The (110) surface of Na2NbO2(AsO4) (C2/c) (ending in 2 O over Na) was studied in DFT-r2SCAN, where its surface energy equals 0.59 J/m².
A (1 1 0)-oriented surface of BaPdS2 (Cmcm, orthorhombic) (Ba-terminated, with S beneath) was studied in r2SCAN+rVV10, where its surface energy equals 0.54 J/m².
Within r2SCAN+U, the (110) surface of Zn2MnTa2O8 (C2/c) (ending in Zn (out of ZnO) over O, O (out of ZnO) and Mn) is found to have a surface energy of 1.20 J/m².
Within r2SCAN+U, a (1 1 -1)-oriented surface of nickel metavanadate (C2/c, monoclinic) (O-terminated, with V beneath) is found to have a surface energy of 0.55 J/m².
A (0 0 1)-oriented surface of PtP2S6 (C2, monoclinic) (terminated by 3 S, with P beneath) was studied in r2SCAN+rVV10, where its surface energy equals 0.15 J/m².
Within DFT-r2SCAN, a (0 1 1)-oriented surface of orthorhombic yttrium tungstate (Pbcn, orthorhombic) (terminated by O (out of 3 O), with O, WO, O, O, O, 2 O (out of 3 O) and O beneath) is found to have a surface energy of 0.63 J/m².
A (10-10)-oriented surface of WRh3 (P63/mmc, hexagonal) (terminated by 2 Rh, with WRh beneath) was studied in DFT-r2SCAN, where its surface energy equals 2.60 J/m².
Within r2SCAN+rVV10, a (10-10)-oriented surface of LaPdSb (P63/mmc, hexagonal) (terminated by half a layer of La, with PdSb beneath) is found to have a surface energy of 1.45 J/m².
Within DFT-r2SCAN, a (1 1 0)-oriented surface of ordered Hf0.75Ti0.25N (Pm-3m, cubic) (terminated by half a layer of Hf2N2, with HfTiN2 beneath) is found to have a surface energy of 2.24 J/m².
A (10-10)-oriented surface of 6H-Ba3FeIr2O9 (terminated by half a layer of Ba2Fe2, with O beneath) was studied in DFT-r2SCAN, where its surface energy equals 0.96 J/m².
Within r2SCAN+U, a (1 0 1)-oriented surface of AgFe(SO4)2 (C2/m, monoclinic) (O-terminated, with O and 2 O beneath) is found to have a surface energy of 0.39 J/m².
Within DFT-r2SCAN, a (1 1 0)-oriented surface of CaPb3 (Pm-3m, cubic) (terminated by half a layer of Pb, with CaPb beneath) is found to have a surface energy of 0.53 J/m².
A (0 2 1)-oriented surface of Rh6GaAl5 (Cmmm, orthorhombic) (terminated by half a layer of Ga, with Rh beneath) was studied in DFT-r2SCAN, where its surface energy equals 2.23 J/m².
A (1 0 2)-oriented surface of KPdPS4 (P42/mnm, tetragonal) (terminated by half a layer of P, with S beneath) was studied in r2SCAN+rVV10, where its surface energy equals 0.47 J/m².
Within DFT-r2SCAN, the (201) surface of TlEuMo2O8 (P4/nnc) (ending in O (out of Mo2O2) over Tl (out of TlEu), O, half a plane of Mo2O2, O, O, Eu (out of TlEu), O, O, O, Mo2O (out of Mo2O2) and O) is found to have a surface energy of 0.40 J/m².
Within DFT-r2SCAN, a (1 0 0)-oriented surface of lithium tetrafluoroantimonate (P213, cubic) (F-terminated, with F, Sb and Li beneath) is found to have a surface energy of 0.23 J/m².
Within DFT-r2SCAN, the (11-20) surface of Ta2V3Si (P63/mmc) (ending in half a plane of V over Ta2VSi) is found to have a surface energy of 2.66 J/m².
Within DFT-r2SCAN, the (001) surface of Ba(AsF6)(BF4) (Pnma) (ending in half a plane of F over 2 F, As, half a plane of F and 2 F) is found to have a surface energy of 0.30 J/m².
A (1 0 0)-oriented surface of vanadium pentoxide (Pnma, orthorhombic) (O-terminated, with VO2 beneath) was studied in r2SCAN+rVV10, where its surface energy equals 0.20 J/m².
A (0001)-oriented surface of SrAl2H2 (P-3m1, trigonal) (terminated by half a layer of Sr, with H beneath) was studied in DFT-r2SCAN, where its surface energy equals 0.75 J/m².
Within DFT-r2SCAN, a (2 1 0)-oriented surface of WCoP (Pnma, orthorhombic) (P-terminated, with W beneath) is found to have a surface energy of 2.02 J/m².
A (1 0 0)-oriented surface of L10 MnGa (P4/mmm, tetragonal) (terminated by half a layer of Ga, with Mn beneath) was studied in DFT-r2SCAN, where its surface energy equals 1.45 J/m².
A (1 0 0)-oriented surface of zirconium triselenide (P21/m, monoclinic) (Se-terminated, with Se and Zr beneath) was studied in r2SCAN+rVV10, where its surface energy equals 0.39 J/m².
A (0 0 1)-oriented surface of DyCu2Ge2 (I4/mmm, tetragonal) (terminated by half a layer of Dy, with Ge beneath) was studied in DFT-r2SCAN, where its surface energy equals 1.54 J/m².